| formula | symmetry | system | expt. | method | result |
|---|---|---|---|---|---|
| TiRh₂Al₃ | P4/mmm | +1.5% biaxial strain in the (001) plane | - | MS-PBEl | density of states N(E) averaged over approximately EF ± 0.2 eV 0.386 states/eV per atom; energy relative to the unstrained structure 4.922 meV per atom; mean biaxial stress (tension positive) 3.600 GPa |
| K2NiF4-type Ca₂SiO₄ | - | - | Ca2SiO4 (β, P21/c): formation enthalpy -543.7 kcal/mol (298 K) | r2SCAN meta-GGA | E_form -3.21 eV per atom |
| CaCu₂As₂ | P3̄m1 | - | - | r2SCAN meta-GGA | a-axis lattice constant 3.960 Å; lattice parameter c 7.033 Å; mass per unit volume 5.511 g/cm3; average nearest-neighbor distance ⟨dNN⟩ 2.513 Å |
| Ta₅Pt | P2/m | - | - | DFT-LDA | density of states N(E) averaged over approximately EF ± 0.4 eV 0.848 states/eV per atom |
| BePbSb₂ | I4̄2d | - | - | PET-OMAD-S (machine-learned potential) | volume 28.6 Å³/atom |
| LuScSe₂ | R3̄m | - | - | HSE06 hybrid DFT | density of states N(E) averaged over approximately EF ± 0.2 eV 0.450 states/eV per atom; average vF 7.416 10⁵ m/s |
| In4S4TeSe | Imm2 | +3% shear strain between [010] and [001] | - | r2SCAN meta-GGA | frequency of the lowest Γ-point optical mode (negative values denote imaginary frequencies) 35.45 cm-1; average high-frequency dielectric constant 4.971; n∞ (orientational average) 2.230 |
| Hf2Al | I4/mcm | - | - | HSE06 hybrid DFT | volume 20.5 Å³/atom |